First-principles data

| Formula | Symmetry | Case | Functional | Remark | Result |
|---|---|---|---|---|---|
| hexagonal silver germanide Ag$_{3}$Ge | #187 | (11$\bar{2}$0) face, 4.3 Å slab | DFT (PBE) | doubtful | DOS within ~0.2 eV of E$_{F}$ 0.299 states/eV per atom |
| orthorhombic zirconium silicide ZrSi$_{2}$ | #63 | (001) face, 5.5 Å slab | DFT (PBE) | - | DOS within ~0.2 eV of E$_{F}$ 0.515 states/eV per atom |
| orthorhombic Fe-Co-Ni compound Fe$_{2}$CoNi | #47 | - | DFT (PBE) | - | DOS within ~0.2 eV of E$_{F}$ 1.002 states/eV per atom; average Fermi velocity 2.995 10⁵ m/s; degree of spin polarisation around E$_{F}$ -63.72 %; largest on-site spin moment 2.606 Bohr magnetons |
| Ta2W2CN3 | P3m1 | (11-20) surface, 5.8 Å film | DFT (PBEsol) | - | DOS within ~0.2 eV of E$_{F}$ 0.544 states/eV per atom |
| B27 TiSi | - | (001) face, 10.0 Å slab | DFT (r2SCAN) | - | DOS within ~0.2 eV of E$_{F}$ 0.772 states/eV per atom |
| B2 NiAl | Pm-3m | (110) surface, 10.2 Å film | DFT (r2SCAN) | - | DOS within ~0.2 eV of E$_{F}$ 0.497 states/eV per atom |
| PtSn | - | (10-10) film, about 7 Å thick, with In for the outermost Sn | DFT (PBEsol) | - | DOS within ~0.2 eV of E$_{F}$ 0.397 states/eV per atom |
| CSi2 | Imma | (110) surface, 11.3 Å film | DFT (PBE) | - | DOS within ~0.2 eV of E$_{F}$ 0.224 states/eV per atom |
| monoclinic niobium vanadium carbide NbVC | #11 | (010) face, 4.5 Å slab | optB88-vdW | - | DOS within ~0.2 eV of E$_{F}$ 0.874 states/eV per atom |
| tetragonal Hg-In compound HgIn$_{2}$ | #139 | (100) face, 8.6 Å slab | DFT (PBE) | - | DOS within ~0.2 eV of E$_{F}$ 0.424 states/eV per atom |
| tetragonal Ca-Au-Pb compound Ca$_{2}$Au$_{2}$Pb | #127 | - | PBEsol+D3(BJ) | - | DOS within ~0.2 eV of E$_{F}$ 0.387 states/eV per atom |
| epsilon-Ti$_{2}$N | #136 | (001) face, 4.6 Å slab | DFT (PBEsol) | - | DOS within ~0.2 eV of E$_{F}$ 1.084 states/eV per atom |
| VS2 | P-3m1 | sheet, 4 layers | DFT (LDA) | - | DOS within ~0.2 eV of E$_{F}$ 0.640 states/eV per atom |
| orthorhombic hafnium platinum silicide HfPtSi$_{2}$ | #31 | (100) face, 8.2 Å slab | AM05 | - | DOS within ~0.2 eV of E$_{F}$ 0.379 states/eV per atom |
| W | Im-3m | (110) surface, 11.2 Å film | DFT (PBE) | - | DOS within ~0.2 eV of E$_{F}$ 0.667 states/eV per atom |
| MoPt2-type VPt$_{2}$ | #71 | (001) face, 8.4 Å slab | WC | - | DOS within ~0.2 eV of E$_{F}$ 1.288 states/eV per atom |